Calculated properties

Q: What does DFT (r2SCAN) give for the recoil ejection of O from the surface of O/Ge(100) at a coverage of 0.8 nm⁻² (substrate initially bare with p(2×2) buckled dimers) (topmost O, bonded to 2 Ge atoms of the slab, initial velocity along the outward normal, 1.28 nm² supercell, T = 0 K) (remark: Bader's method divides the host's own bonds unreliably)?
A: The mean Bader charge ⟨q_Ge⟩ of its bonding partners before the recoil is 0.67 e.